Computed values

With r²SCAN ΔSCF on r²SCAN+rVV10 geometries, we obtain for a C atom (in C12H30N4W; bonded to 3 H and N; C-N 1.47 Å; one of 3 alike) of reacted W(NtBu)2(NMe2)2 (turned into C12H31N4OW (with OH from the slab, on Hf and O)) on hydroxylated m-HfO₂(1̄11) with terminal and bridging OH coverages of 2.3 and 2.3 nm⁻² (coverage 0.57 per nm²) (remark: not checked against measurements; other products may be lower) a core-level C 1s binding-energy shift (relative to C bonded to 3 H and N in gaseous W(NtBu)2(NMe2)2) of -0.71 eV, an initial-state part of the C 1s shift (relative to C bonded to 3 H and N in gaseous W(NtBu)2(NMe2)2) of 0.43 eV and a final-state (screening) part of the C 1s shift (relative to C bonded to 3 H and N in gaseous W(NtBu)2(NMe2)2) of -1.14 eV.
Calculations on S on O's site next to interstitial Na in alpha-quartz SiO2 (P3221) (charge 0, spin 1/2, about C1 symmetry, nucleus: O with 2 Si at 1.61 Å, 3.63 Å from the atom with the most spin) with HSE yield a net p spin on the atom (in its PAW sphere) of 0.005 electrons.
With GGA-PBEsol, we obtain for diffusion of the pair of substitutional Al and a vacancy on Si sites in bulk C54 TiSi2 (remark: not checked against measurements) a migration barrier of 0.80 eV.
With G₀W₀@r²SCAN + r²SCAN relaxation energies, we obtain for Re incorporated on the Ga sublattice in GaAl₇N₈ (Cm) (an ordered alloy) (remark: spin-orbit coupling matters here, and is left out; less sure for a partly filled d or f shell; the host's gap may be too narrow; not converged with the cell's size; not checked against measurements) a transition level above valence band (+1/0) of 3.54 eV.
With r²SCAN on r²SCAN+rVV10 geometries, we obtain for a surface Zr atom (bonded to 6 O, and to Co of the adsorbate; 1.1 Å below the adsorbate-free surface's top heavy atom) beside intact adsorbed CoCp(CO)2 on bare m-ZrO₂(1̄11) surface (coverage 0.75 per nm²) (remark: less sure, as electrons probably drifted into a level that the hole pulls down) a Bader charge of Zr (with the core hole, counting its charge) of 2.57 e.
With HSE, we obtain for Mg on Si's site next to interstitial C in 4H-SiC (P63mc) (4H polytype, charge +1, spin 1/2, on the quasi-cubic site of Si, about Cs symmetry, nucleus: C with 4 Si at 1.87 to 1.90 Å, 4.27 Å from the atom with the most spin, mean of 2 alike) a principal ¹³C hyperfine value (smallest in size) of 9.44 MHz, a principal ¹³C hyperfine value (middle in size) of 9.52 MHz, a principal ¹³C hyperfine value (largest in size) of 14.6 MHz and a core-polarization part of the isotropic ¹³C hyperfine coupling of -1.53 MHz.
Calculations on zinc- and silicon-codoped wurtzite Al₀.₆₇Sc₀.₃₃N, with 8.33% and 8.33% of cation sites occupied, respectively (stress-free, one quasi-random Al24Sc16Si4Zn4N48 cell, lowest unconstrained path found for polarization reversal in 48 formula units) with DFT-LDA (remark: not checked against measurements) yield a switching barrier of 57.2 meV per formula unit.
Calculations on a single W adatom on two layers of pseudomorphic Ir on Ru(0001) with r²SCAN+rVV10 (remark: not checked against measurements; the program warned about an electronic state; the added element's arrangement is assumed) yield a hopping diffusion barrier in the easiest direction of 0.692 eV.